LAK on r²SCAN geometries gives an In atom (neighbours O at 2.06, 2.15, 2.15, 2.38 and 2.40 Å; nearest metal Ga at 3.01 Å; 1.93 Å from the defect) with the most spin in its sphere at an O vacancy (charge +1; the missing O was bonded to 2 In and 1 Ga; nearest metals Ga at 1.3 Å, In at 1.9 Å, In at 2.7 Å, Ga at 3.3 Å and Zn at 3.6 Å) in underdense amorphous InGaZnO₄ of density 5.53 g/cm³ (remark: a learned potential made the glass; this form is never the stable one in HSE06) a net s spin on the atom (in its PAW sphere) of 0.064 electrons, a net p spin on the atom (in its PAW sphere) of 0.064 electrons and a net d spin on the atom (in its PAW sphere) of 0.012 electrons.